DFT results

- Sr2HfSnO6 (C2/m): DFT (r2SCAN) ΔEf -3.1 eV per atom
- ZrCr6Ge6 (P6/mmm): DFT-PBEsol ΔEf -0.3 eV per atom
- Ba3MoSe6 (C2/m): DFT-PBEsol ΔEf -1.2 eV per atom
- FePtNi14 (Amm2): MACE-MPA-0 (machine-learned potential) ΔEf 0.0 eV per atom